Crystal; Case; Theory; Remark; ⁷¹Ga quadrupolar coupling constant C_Q [MHz]; Quadrupolar asymmetry
amorphous InGaZnO4; "Ga atom (with a share of the trapped electrons; neighbours O at 1.84, 1.87, 1.90 and 1.91 Å; nearest metal In at 3.07 Å; 2.26 Å from the defect) at an O vacancy (charge 0; the missing O was bonded to 1 In, 1 Ga and 1 Zn; nearest metals In at 1.8 Å, Zn at 1.9 Å, Ga at 2.3 Å, In at 2.9 Å and In at 3.5 Å)"; LAK on r2SCAN geometries; "such values missed their lab check; a learned potential made the glass"; 32.5; 0.54